First-principles data

We ran SevenNet-0 (machine-learned potential) on H at the O position (H(O)) in 3R-CuAlO2 (1 in 14) and found that its ΔE_sub is 4.13 eV. When Al at the In position (Al(In)) in InGaBAs3 in Imm2 (1 in 5) is calculated with r2SCAN meta-GGA, the ΔE_sub is -0.78 eV.